PET-OMat-S (machine-learned potential) gives tetragonal Cs2CuInBr6 (space group #139) (+1.5% biaxial strain in the (110) plane) an atomic volume of 35.9 Å³/atom.
HSE06 gives tetragonal ordered Zr0.5Hf0.5O2 (space group #115) a calculated minimum direct band gap of 6.060 eV.